Calculations on an extra Ag atom in amorphous SiO<sub>2</sub> with one OH group per six Si (lowest-energy site per supercell, averaged over supercells) with DD-PBE0 on r2SCAN geometries (remark: not checked against measurements; the glass is a bond-switching model; an electronic state is unsure; this method may prefer other sites) yield a transition level above valence band (+2/+1) of 1.20 eV.
With r2SCAN with HSE06 band edges, we obtain for Rh<sub>Zr</sub> in ZrSiO<sub>4</sub> [I4<sub>1</sub>/amd, no. 141] (remark: a further charge may be stable) a highest stable charge of 2 e.
Calculations on the etch step (*O)SiF3 + HCl(g) + NH3(g) → *OH + NH3(g) + SiClF3(g) (HCl breaking the last Si-O back bond, with NH3 as the proton's relay; once the site has reacted with 2 HF) on OH-functionalized amorphous SiO<sub>2</sub> at 4.1 OH/nm² (reacting Si initially has nearest neighbors F at 1.56, 1.57 and 1.57 Å and O at 1.60 Å and loses its bond to the one at 1.60 Å, 1.45 nm² cell) with r2SCAN+rVV10 (remark: this method missed its lab check on barriers; a barrierless path may exist; a higher saddle may lie on the way; a proton is already shared or passed in the adsorbed state; one patch of a glass that a learned potential made; one site of one small amorphous model; the saddle covers only a later part of the step; the surface is metastable, as it has a lower form) yield an activation barrier (from the adsorbed state) of 1.33 eV and an overall barrier (largest rise from any state to a later one, desorption included) of 2.20 eV.
Calculations on an O atom (bonded to 4 Zn; 3.78 Å from the defect) at interstitial H (charge +1; as a hydroxyl; nearest metals Zn at 2.2 Å, Zn at 2.4 Å, Zn at 2.5 Å, Zn at 2.6 Å and Zn at 3.0 Å) in amorphous InZnO_x (In/Zn = 1/5) with r2SCAN (remark: not checked against measurements; a learned potential made the glass; includes a lasting rearrangement of the glass; without the cell's charged background, about 0.2 eV higher per unit of positive charge; with the core hole its sign may differ) yield an initial-state O 1s binding-energy shift (relative to its element's mean in the defect-free film) of 0.57 eV and an initial-state O 1s binding-energy shift (relative to the same atom without the defect) of 0.21 eV.
With PBEsol, we obtain for the band of the O-H stretch of weakly hydrogen-bonded OH bonded to Al and Hf (one mode per cell) at the reacting site after the step O-H* + AlEt3 → O-AlEt2* + C2H6 on OH-covered monoclinic HfO<sub>2</sub>(-111) (2.3 terminal OH nm⁻², 2.3 bridging OH nm⁻²) (1.3 nm² per periodic cell) (remark: not checked against measurements; the product may have lower forms) an infrared intensity (per cell, field normal to the surface) of 3.2 km/mol.
With rev-vdW-DF2, we obtain for Al(C<sub>2</sub>H<sub>5</sub>)<sub>2</sub>* → Al(C<sub>2</sub>H<sub>5</sub>)* + C<sub>2</sub>H<sub>5</sub>* on the Al/Cu-terminated θ-CuAl<sub>2</sub>(101) surface (remark: this method missed its lab check) an activation barrier from the adsorbed reactant of 0.40 eV.
Calculations on the reaction S-S + H2O → S-OH + H-S of one molecule with one S-S bond in GeS<sub>2</sub> in non-crystalline form (at one 2.02 Å bond picked as typical, with the attacked S bonded to 1 S and 1 Ge, and the leaving S to 1 S and 1 Ge at an angle of 105° to the bond, at the transition state) with r2SCAN+rVV10 (remark: a learned potential made the glass; the highest of 2 saddles) yield a Bader charge of the attacked S of 0.13 e, a Bader charge of the leaving S of -0.10 e, a Bader charge of the molecule's O of -1.08 e and a Bader charge of the transferred H of 0.23 e.
Calculations on Mo<sub>i</sub> in α-Al<sub>2</sub>O<sub>3</sub> (total spin moment of 1 μB in the +1 charge state and 0 μB in the 0 charge state) with HSE06 yield a transition level above valence band (+1/0) of 6.00 eV and a transition level below conduction band (+1/0) of 2.12 eV.
With DD-r2SCAN, we obtain for interstitial N in C [Fd-3m] (net spin 1 μB at charge 0 and 0 μB at charge -1) a mass-weighted displacement ΔQ between the charge states (0/-1) of 0.24 amu^½ Å and a largest displacement of an atom between the charge states (0/-1) of 0.02 Å.
Calculations on the reaction SiH* → H* + Si* on Si-terminated Mo3Si(110) precovered with 4.4 Cl per nm² (1.35 nm² cell) with rev-vdW-DF2 yield a Si-H distance in the transition state (breaking bond) of 2.33 Å, a magnitude of the transition state's imaginary frequency (rigid slab) of 545 cm-1, a net Bader charge on the adsorbate in the transition state of -0.26 e and a zero-point correction to the forward barrier of -0.07 eV.
With r2SCAN, we obtain for a nitrogen dangling bond with two Al neighbours and one Ga neighbour plus an added F atom, near the interface of Si<sub>3</sub>N<sub>4</sub> grown on the polar faces of Al<sub>0.25</sub>Ga<sub>0.75</sub>N (Si<sub>3</sub>N<sub>4</sub>/Al<sub>0.25</sub>Ga<sub>0.75</sub>N interface 2, nitrogen-polar (000-1) orientation of the Al<sub>0.25</sub>Ga<sub>0.75</sub>N, 1.0 Å into the Al<sub>0.25</sub>Ga<sub>0.75</sub>N) (remark: one site in one model; shallow levels aren't counted; a lower structure may be missing; the passivant doesn't stay bonded at the defect; the defect moves or rebonds away from this site; a nearby site is lower; a lower state of another sort isn't counted; its depth differs with its charge) a stable charge with the Fermi level at the VBM of Al0.25Ga0.75N of 0.00 e and a stable charge with the Fermi level at the CBM of Al0.25Ga0.75N of -2 e.
With r2SCAN, we obtain for Sn<sub>In</sub>–O<sub>P</sub> in InP (lowest-energy configuration for each charge state) (remark: the pair may not be bound) a lowest principal value of the elastic dipole (positive if it expands the crystal) (charge +2, Fermi level at the valence band top) of -5.6 eV, a middle principal value of the elastic dipole (positive if it expands the crystal) (charge +2, Fermi level at the valence band top) of -5.4 eV and a highest principal value of the elastic dipole (positive if it expands the crystal) (charge +2, Fermi level at the valence band top) of 1.4 eV.
With r2SCAN+rVV10, we obtain for the band of the in-plane vibration of H bonded to three Mo (mixed with the up-and-down vibration of H bonded to three Mo; the higher in wavenumber of 2 such; one mode per cell) at the reacting site after the step H2O → OH* + H* (H2O dissociates at a bond to H) on bare Mo(110) (1.1 nm² cell) (remark: the product may have lower forms) a share of the named motion in the band of 60 %.
With HSE06 on r2SCAN geometries, we obtain for an O atom (bonded to 3 In and 1 Zn; 2.90 Å from the defect) at an O vacancy (charge +2; the missing O was bonded to 2 In and 1 Ga; nearest metals Ga at 1.3 Å, In at 2.4 Å, In at 2.5 Å, Zn at 2.9 Å and In at 3.3 Å) in amorphous InGaZnO_x (In/Ga/Zn molar ratio 10/1/1) (remark: such values missed their lab check; a learned potential made the glass; includes a lasting rearrangement of the glass) a quadrupole coupling C_Q of ¹⁷O of -1.41 MHz.
With HISS, we obtain for Ni<sub>La</sub> in hexagonal La<sub>2</sub>O<sub>3</sub> [P-3m1, no. 164] (total magnetization (μB): 2 for q = -1, 1 for q = -2, metastable minimum for q = -2) (remark: it has rearranged away from the named sites; such values missed their lab check) a relaxation energy (charge -1, from the geometry of charge -2) of 1.53 eV and a relaxation energy (charge -2, from the geometry of charge -1) of 1.70 eV.
Calculations on V_O in a-Ga-Sn-O (Ga:Sn = 1:1) (averaged over sites) with DD-PBE0 + transition-state theory with r2SCAN prefactors (remark: a learned potential made the glass; not checked against measurements) yield a log10 of the lowest-barrier hop's rate per second (charge +2, the vacancy moves, at 100 °C) of 2.7, a log10 of the lowest-barrier hop's rate per second (charge +2, the vacancy moves, at 250 °C) of 5.6 and a log10 of the lowest-barrier hop's rate per second (charge +2, the vacancy moves, at 400 °C) of 7.2.
Calculations on the band of the Al-O stretch of O bonded to Al, In and Zn (mixed with the skeletal bend at Al bonded to Cl and three O; Zn-O stretch of O bonded to Al, In and Zn; the lower in wavenumber of 2 such; one mode per cell) at the reacting site after the step O-H* + O-AlCl2* → (O)2AlCl* + HCl (earlier: AlCl3 monomer binds at O-H and loses Cl as HCl) on a-InGaZnO<sub>4</sub> terminated by OH at an areal density of 6.9 nm⁻² (1.2 nm² per periodic cell) with PBEsol (remark: not checked against measurements; one small patch, and a learned potential made the glass; other bonds also changed, which the equation doesn't show; the product may have lower forms) yield an infrared intensity (per cell, field normal to the surface) of 12 km/mol.
Calculations on Ge on As's site at the B core of the 30° Shockley partial in BAs [F-43m] (Burgers vector 1/6⟨112⟩, line along ⟨110⟩, glide plane (111), core structure: glide set, with its core atoms paired along the line, one defect per 13.5 Å of line) with r2SCAN (remark: not checked against measurements; includes the potential of a charged line, which depends on the cell) yield a transition level above the bulk valence band (0/-1, at the core) of 0.22 eV.
Calculations on the reaction N<sub>2</sub>H<sub>4</sub>* → NH<sub>2</sub>NH* + H* on Ru(10-15) precovered with 1.2 DMBD per nm² (1.69 nm² cell, dmbd: 2,3-dimethylbutadiene) with r2SCAN+rVV10//rev-vdW-DF2 (remark: the same calculation in rev-vdW-DF2 missed its lab check on clean surfaces' barriers; the clean surface's cell may differ in width) yield an energy of the transition state less that on the clean surface, both relative to the gas of 0.12 eV.
Calculations on Ga replacing As near the interface of Al<sub>2</sub>O<sub>3</sub> on As-terminated GaAs(001) (6.5 Å into the GaAs from interface 2, the lower As-terminated (001) face of GaAs against Al2O3, at a site bonded to 4 Ga, Fermi level at the VBM of GaAs, against α-Ga and grey As) with r2SCAN (remark: one site in one model; not checked against measurements) yield a formation energy (charge -1) of 2.48 eV and a formation energy (charge -2) of 3.06 eV.
Calculations on the aqueous oxidation of the Si-As bond of SiH2(OH)-AsH2 (a cluster model of arsenic-doped silicon) by H2O2 with HF (3 further explicit waters, etchant at 1 mol/L, its parts already together, multistep oxidation) with PBE0-D3(BJ)/SMD//B3LYP-D4 (remark: this method missed its lab check; the change with temperature is unreliable) yield a log10 of the Eyring rate per bond in s⁻¹ (80 °C, 1 mol/L of preassociated etchant) of 1.1.
Calculations on AlSb (F-43m) with Ge on 6.25% of the Al sites (1.1×10²¹ cm⁻³) (periodic array of neutral dopants, at the undoped r2SCAN+rVV10 lattice, no spin-orbit coupling) with LAK on r2SCAN geometries (remark: not checked against measurements) yield an energy of the conduction valley at L relative to the band edge (undoped host) of 0.216 eV and an energy of the conduction valley at Γ relative to the band edge (undoped host) of 0.705 eV.
Calculations on Ta<sub>Al</sub> in AlSb (charge state 0, 2 unpaired spins) with r2SCAN yield an on-site force constant of Ta (in any direction) of 12.3 eV/Å².
Calculations on the ligand transfer F* + TiCl4 → Cl* + TiFCl3, which hands Cl to a top Sc atom (originally bonded to 5 F; already with 1 Cl in place of as many F) on ScF<sub>3</sub>(100) slab at its fivefold-coordinated site (1.62 nm² slab cell) with RPBE//r2SCAN+rVV10 (remark: r2SCAN+rVV10 missed its lab check on barriers; a higher saddle may lie on the way; a lower path may exist; other bonds change too; the saddle covers only part of the step) yield an activation barrier (from the adsorbed state) of 0.14 eV, a transition-state energy (relative to the separated reactants) of 0.19 eV and an overall barrier (largest rise from any state to a later one, desorption included) of 0.19 eV.